Within LDA, triclinic C$_{27}$H$_{20}$OS$_2$ [P$\bar{1}$, #2] is found to have a calculated band gap E$_g$ of 1.76 eV. Within PBEsol, tetragonal ordered Mg$_{0.25}$Cd$_{0.75}$S [P$\bar{4}$m2, #115] is found to have a mean atomic volume of 24.1 Å³ per atom. rhombohedral Sc$_3$AlSe$_3$S$_3$ [R3, #146] was studied in HSE06, where its enthalpy of formation equals -1.72 eV/atom. monoclinic Li$_3$POSe$_3$ [Cm, #8] was studied in SevenNet-0 (machine-learned potential), where its mean atomic volume equals 20.1 Å³ per atom. Within LAK, cubic NbCo$_2$Ag [Fm$\bar{3}$m, #225] is found to have an electronic density of states near the Fermi level (within about 0.2 eV) of 0.430 states/eV per atom and a mean Fermi speed of 2.738 10⁵ m/s. trigonal Hf$_4$Si$_2$CN [P$\bar{3}$m1, #164] was studied in optB86b-vdW, where its calculated band gap E$_g$ equals 0.00 eV. Within PET-OMat-S (machine-learned potential), CsY5S8 [C2/m] (-2.4% biaxial strain in the (001) plane) is found to have a mean atomic volume of 26.9 Å³ per atom. Within r2SCAN, tetragonal Ca$_4$Zr$_3$O$_{10}$ [I4/mmm, #139] is found to have an E$_{onset}$ (α = 10 μm⁻¹) of 4.820 eV, a reflectance at 589 nm of 12.17 %, a refractive index n (λ = 589 nm) of 2.071, an optical extinction coefficient at a wavelength of 589 nm of 0.000, a refractive index n (λ = 193 nm) of 2.338 and an optical extinction coefficient at a wavelength of 193 nm of 1.528. tetragonal ScBiTe [P4/nmm, #129] was studied in PBEsol, where its elastic modulus C$_{44}$ equals 21.05 GPa, its ν (Hill average) equals 0.303, its polycrystalline longitudinal elastic wave velocity v$_l$ equals 3.615 km/s, its polycrystalline transverse sound velocity equals 1.922 km/s and its Debye temperature (elastic) equals 214.8 K. Within TM, tetragonal TaNbWMo [P4/nmm, #129] is found to have an electronic density of states near the Fermi level (within about 0.4 eV) of 0.766 states/eV per atom. Within AK13, monoclinic Cd$_3$ZnHg$_2$O$_6$ [C2/c, #15] is found to have a calculated band gap E$_g$ of 1.41 eV. Within r2SCAN+D3(BJ), C2H6Hg2O6S2 [C2/c] (at 3 GPa) (remark: doubtful) is found to have a directionally averaged hole effective mass (harmonic mean) of 1.408 m0.